First-principles data

r2SCAN+rVV10 run on AgCu2AsO4 (P-421c) finished: E_f = -0.81 eV per atom
DFT (r2SCAN) run on Au8Ti (I4/mmm) finished: E_f = -0.11 eV per atom
r2SCANh run on V2Fe4SrO12 (R3m) finished: E_f = -2.26 eV per atom
DFT (r2SCAN) run on W2SiO6 (P-1) finished: E_f = -2.23 eV per atom
DFT (r2SCAN) run on RuInSrO5 (P-1) finished: E_f = -1.86 eV per atom
DFT (r2SCAN) run on Al7C (P3) finished: E_f = -0.01 eV per atom
DFT (r2SCAN) run on Zn3O2 (P3m1) finished: E_f = -1.16 eV per atom
r2SCAN+rVV10 run on InS (R-3m) finished: E_f = -0.61 eV per atom; vs measured: InS (Pnnm): formation enthalpy = -138.1 kJ/mol (298.15 K)